Calculated properties

formula	symmetry	theory	mean electron mass [m_e]
HgZnSTe	R3m	HSE06	0.08